Computed values

When La2SiO4(CN2) (P21/c) is calculated with DFT-r2SCAN, the valence-band separation E_v1 − E_v2 is 0.00 eV. When RbPbAs (P63mc) is calculated with r²SCAN+rVV10, the valence-band separation E_v1 − E_v2 is 0.55 eV. When Li4MgSeO6 (C2) is calculated with DFT-r2SCAN, the valence-band separation E_v1 − E_v2 is 0.01 eV. We ran r²SCAN+rVV10 on KTl2BSe3 (P21/m) and found that its valence-band separation E_v1 − E_v2 is 0.42 eV. We ran r²SCAN+rVV10 on PbMg3Br8 (R-3m) and found that its valence-band separation E_v1 − E_v2 is 0.86 eV. We ran DFT-r2SCAN on Ca4(CN2)N2 (Pnma) and found that its valence-band separation E_v1 − E_v2 is 0.00 eV. When KBiMgI6 (P312) is calculated with r²SCAN+rVV10, the valence-band separation E_v1 − E_v2 is 0.01 eV. We ran DFT-r2SCAN on Sr2ZnSnO5 (Cmc21) and found that its valence-band separation E_v1 − E_v2 is 0.03 eV. When Ir2Cd3H12 (P1) is calculated with DFT-r2SCAN, the valence-band separation E_v1 − E_v2 is 0.33 eV. We ran r²SCAN+rVV10 on ordered Cs0.5Na0.5AlCl4 (R-3) and found that its valence-band separation E_v1 − E_v2 is 0.00 eV. We ran r²SCAN+rVV10 on Cs5AgPoO2 (P4/mmm) and found that its valence-band separation E_v1 − E_v2 is 0.00 eV. When SrNbO2N (P4mm) is calculated with DFT-r2SCAN, the valence-band separation E_v1 − E_v2 is 0.71 eV.